Calculated properties

the Σ15 (5-12)[11-2] symmetric tilt grain boundary in bcc W; r2SCAN; shortest W–W interatomic distance 2.50 angstrom